Simulation summary

## NaLiZrSe₃ (space group C2/m)
HSE results
remark: doubtful: it includes the strain energy of another functional's geometry
energy of mixing from Na2ZrSe3 and Li2ZrSe3 in the C2/m structure: 4.290 meV/atom